DFT results

| Crystal | Case | Theory | Remark | Size of its energy difference between the two domains [eV] |
|---|---|---|---|---|
| La in place of Hf at the 180° domain wall on (010) in polar orthorhombic (Pca21) HfO2 | with the tetragonal pattern kept and the polar layers in register, at -1% biaxial strain across the polar axis, charge -1, defect at (0, 0, 0) of the non-polar parent's cell, one defect per 53 Å² of wall | r²SCAN on r²SCAN+rVV10 geometries | not checked against measurements; uncorrected for its images' field, which can attract the wall | 0.000 |
| substitutional Si_Hf defect at the (100) 180° domain wall of Pca2_1 HfO2 | tetragonal mode preserved across the wall, polar layers in registry, charge state 0, defect at (0, 0, 0) in the nonpolar parent cell, one defect per 51 Å² of wall | r²SCAN+rVV10 | not checked against measurements | 0.008 |
| polar orthorhombic Pca2₁ ZrO2 with an O vacancy at the 180° domain wall on (100) | with the tetragonal pattern reversed and the polar layers in register, charge +2, defect at (0.25, 0.75, 0.25) of the non-polar parent's cell, 3-fold O site, one defect per 51 Å² of wall | HSE06 on r²SCAN+rVV10 geometries | not checked against measurements; uncorrected for its images' field, which can attract the wall | 0.001 |
| polar orthorhombic Pca2₁ HfO2 with an O vacancy at the 180° domain wall on (100) | no sign change of the tetragonal X_2⁻ mode, polar layers in register, net charge +2, defect at fractional position (0.25, 0.75, 0.25) of the nonpolar parent, O site with CN = 3, wall area 51 Å² per defect | PBEsol on r²SCAN+rVV10 geometries | not checked against measurements; the defect changes its form as the wall passes; uncorrected for its images' field, which can attract the wall | 0.007 |
| head-to-tail 90° (011) domain wall in Pca2_1 HfO2 containing the Al_Hf–V_O defect complex | a twin that exchanges b and c, by the operation (a,c,b), charge +1, defect at (0, 0, 0) and (0.25, -0.25, -0.25) of the non-polar parent's cell, 3-fold O site, one defect per 74 Å² of wall | HSE06 on r²SCAN+rVV10 geometries | not checked against measurements; the periodic cell distorts the wall's potential step; uncorrected for its images' field, which can attract the wall | 0.001 |
| head-to-tail 90° (011) domain wall in Pca2_1 Hf0.5Zr0.5O2 containing the Y_Hf–V_O defect complex | a twin that exchanges b and c, by the operation (a,c,b), cations ordered in planes that alternate along a, charge +1, defect at (0, 0, 0) and (0.25, -0.25, -0.25) of the non-polar parent's cell, 3-fold O site, one defect per 75 Å² of wall | PBEsol on r²SCAN+rVV10 geometries | not checked against measurements; the periodic cell distorts the wall's potential step; uncorrected for its images' field, which can attract the wall | 0.000 |
| substitutional Si_Hf defect at the (100) 180° domain wall of Pca2_1 Hf0.5Zr0.5O2 | cation-ordered (planes alternating along c), tetragonal pattern and polar-layer alignment preserved, q = 0 defect at (0, 0, 0) referred to the nonpolar parent cell, 51 Å² of boundary per defect | PBEsol on r²SCAN+rVV10 geometries | not checked against measurements; the defect partly reverses its neighbours | 0.016 |
| Al in place of Hf at the 180° domain wall on (100) in polar orthorhombic (Pca21) Hf0.5Zr0.5O2 | with the tetragonal pattern reversed and the polar layers in register, cations ordered in planes that alternate along c, charge -1, defect at (0, 0, 0) of the non-polar parent's cell, one defect per 51 Å² of wall | r²SCAN+rVV10 | not checked against measurements; uncorrected for its images' field, which can attract the wall | 0.000 |
| substitutional Y_Zr defect at the (100) 180° domain wall of Pca2_1 ZrO2 | tetragonal mode preserved across the wall, polar layers in registry, charge state -1, defect at (0, 0, 0) in the nonpolar parent cell, one defect per 51 Å² of wall | PBEsol on r²SCAN+rVV10 geometries | not checked against measurements; uncorrected for its images' field, which can attract the wall | 0.004 |
| Gd in place of Hf paired with a vacancy of O at the 180° domain wall on (010) in polar orthorhombic (Pca21) Hf0.5Zr0.5O2 | with the tetragonal pattern reversed and the polar layers in register, which is locally Pbca, cations ordered in planes that alternate along c, charge +1, defect at (0, 0, 0) and (0.25, -0.25, -0.25) of the non-polar parent's cell, 3-fold O site, one defect per 53 Å² of wall | r²SCAN+rVV10 | not checked against measurements; the defect partly reverses its neighbours; the defect changes its form as the wall passes; the defect's form is only metastable; uncorrected for its images' field, which can attract the wall | 0.260 |
| Sr substituting for Al at the 180° domain wall on (11-20) in wurtzite AlN | armchair inversion domain boundary, charge state -1, one defect per 107 Å² of wall area | r²SCAN on r²SCAN+rVV10 geometries | not checked against measurements; uncorrected for its images' field, which can attract the wall | 0.000 |
| Ge in place of Zr at the 180° domain wall on (010) in polar orthorhombic (Pca21) ZrO2 | with the tetragonal pattern kept and the polar layers in register, charge 0, defect at (0, 0, 0) of the non-polar parent's cell, one defect per 54 Å² of wall | LDA on r²SCAN+rVV10 geometries | not checked against measurements | 0.000 |
| interstitial O at the 180° domain wall on (010) in polar orthorhombic (Pca21) Hf0.5Zr0.5O2 | cation-ordered (planes alternating along c), tetragonal pattern and polar-layer alignment preserved, q = -2 defect at (0, 0, 0.5) referred to the nonpolar parent cell, 53 Å² of boundary per defect | HSE06 on r²SCAN+rVV10 geometries | not checked against measurements; the defect partly reverses its neighbours; the defect changes its form as the wall passes; uncorrected for its images' field, which can attract the wall | 0.002 |
| Zr in place of Hf at the 180° domain wall on (100) in polar orthorhombic (Pca21) HfO2 | with the tetragonal pattern kept and the polar layers in register, charge 0, defect at (0.5, 0, 0.5) of the non-polar parent's cell, one defect per 51 Å² of wall | r²SCAN+rVV10 | not checked against measurements | 0.000 |
| polar orthorhombic Pca2₁ ZrO2 with a proton bound to O at the 180° domain wall on (010) | no sign change of the tetragonal X_2⁻ mode, polar layers in register, net charge +1, defect at fractional position (0.25, 0.75, 0.25) of the nonpolar parent, O site with CN = 3, wall area 54 Å² per defect | r²SCAN+rVV10 | not checked against measurements; the proton changes its anion as the wall passes; uncorrected for its images' field, which can attract the wall | 0.008 |
| Y_Hf–V_O complex at the 180° (010) domain wall in orthorhombic Pca2_1 HfO2 | DW with no tetragonal-mode reversal or polar-layer shift, charge state +1, complex at (0, 0, 0) and (0.25, -0.25, 0.25) of the nonpolar parent, 3-coordinate O site, 53 Å² of DW per complex | HSE06 on r²SCAN+rVV10 geometries | not checked against measurements; uncorrected for its images' field, which can attract the wall | 0.068 |
| Al_Zr–V_O complex at the 180° (100) domain wall in orthorhombic Pca2_1 ZrO2 | with the tetragonal pattern reversed and the polar layers in register, charge +1, defect at (0, 0, 0) and (-0.25, -0.25, 0.25) of the non-polar parent's cell, 3-fold O site, one defect per 51 Å² of wall | LDA on r²SCAN+rVV10 geometries | not checked against measurements; uncorrected for its images' field, which can attract the wall | 0.008 |
| Ba in place of Al at the 180° domain wall on (10-10) in wurtzite AlN | the zigzag inversion boundary IDB*, charge -1, one defect per 93 Å² of wall | PBEsol on r²SCAN+rVV10 geometries | not checked against measurements; uncorrected for its images' field, which can attract the wall | 0.000 |
| La_Zr–V_O complex at the 180° (010) domain wall in orthorhombic Pca2_1 ZrO2 | for a complex in the +1 charge state at (0, 0, 0) and (-0.25, -0.25, 0.25) of the nonpolar parent cell, 3-fold oxygen site, one complex per 54 Å² of Pbca-like wall, tetragonal distortion inverted, polar layers in registry | PBEsol on r²SCAN+rVV10 geometries | not checked against measurements; uncorrected for its images' field, which can attract the wall; the defect changes its form as the wall passes | 0.001 |
| polar orthorhombic Pca2₁ HfO2 with a proton bound to O at the 180° domain wall on (010) | Pbca-like wall, tetragonal distortion reversed, polar layers in registry, charge state +1, defect at (0.25, 0.25, 0.25) in the nonpolar parent cell, 4-fold coordinated O site, one defect per 53 Å² of wall area | LDA on r²SCAN+rVV10 geometries | not checked against measurements; the proton changes its anion as the wall passes; uncorrected for its images' field, which can attract the wall | 0.001 |
| substitutional Ti_Hf defect at the (100) 180° domain wall of Pca2_1 HfO2 | tetragonal mode preserved across the wall, polar layers in registry, charge state 0, defect at (0, 0, 0) in the nonpolar parent cell, one defect per 51 Å² of wall | r²SCAN+rVV10 | not checked against measurements | 0.001 |
| Gd_Hf–V_O complex at the 180° (010) domain wall in orthorhombic Pca2_1 HfO2 | for a complex in the +1 charge state at (0, 0, 0) and (0.25, -0.25, -0.25) of the nonpolar parent cell, 3-fold oxygen site, one complex per 53 Å² of Pbca-like wall, tetragonal distortion inverted, polar layers in registry | r²SCAN+rVV10 | not checked against measurements; the defect partly reverses its neighbours; the defect changes its form as the wall passes; the defect's form is only metastable; uncorrected for its images' field, which can attract the wall | 0.242 |
| a proton bound to O at the 180° domain wall on (11-20) in R3c LiTaO3 | the Y wall, charge +1, defect at (0.25, 0.625, 0.875) of the non-polar parent's rhombohedral cell, one defect per 81 Å² of wall | PBEsol on r²SCAN+rVV10 geometries | not checked against measurements; uncorrected for its images' field, which can attract the wall | 0.003 |
| La in place of Hf paired with a vacancy of O at the 180° domain wall on (100) in polar orthorhombic (Pca21) Hf0.5Zr0.5O2 | with the tetragonal pattern kept and the polar layers in register, cations ordered in planes that alternate along c, charge +1, defect at (0, 0, 0) and (0.25, -0.25, -0.25) of the non-polar parent's cell, 3-fold O site, one defect per 51 Å² of wall | r²SCAN+rVV10 | not checked against measurements; uncorrected for its images' field, which can attract the wall | 0.851 |